Simulation summary

1. sinoite (Si₂N₂O), Hᵢ center, charge +1, C1 symmetry: DFT (r2SCAN) d(H–N) at the defect 1.036 angstrom, H···O distance from the defect H atom to the nearest acceptor it points toward 2.414 angstrom, net spin magnetic moment 0 μB
2. GaN, Hᵢ–Cd_{Ga} pair, charge 0, Cs symmetry: DFT (r2SCAN) d(H–N) at the defect 1.025 angstrom, H···N distance from the defect H atom to the nearest acceptor it points toward 2.199 angstrom, net spin magnetic moment 0 μB
3. BN (space group F-43m), vacancy of B next to interstitial H, charge 0, C3v symmetry: PBEsol at r2SCAN's lattice d(H–N) at the defect 1.041 angstrom, H···N distance from the defect H atom to the nearest acceptor it points toward 1.996 angstrom